Calculated properties

Compound; Symmetry; Method; Volume [Å³/atom]
AuTa5; No. 65; DFT (PBEsol); 17.4